Calculated properties

HSE06 on r²SCAN geometries predicts that an In atom (with a share of the trapped electrons; neighbours O at 2.15, 2.29, 2.32 and 2.40 Å; nearest metal Zn at 2.73 Å; 2.06 Å from the defect) at an O vacancy (charge 0; the missing O was bonded to 2 In, 1 Ga and 1 Zn; nearest metals In at 2.1 Å, Zn at 2.2 Å, In at 2.3 Å, Ga at 2.4 Å and Zn at 3.3 Å) in amorphous InGaZnO4 (a-InGaZnO4) (remark: such values missed their lab check, which had only other elements; a learned potential made the glass) has a ¹¹⁵In NQCC (C_Q) of -298 MHz and an asymmetry η_Q of the quadrupole coupling tensor of 0.29.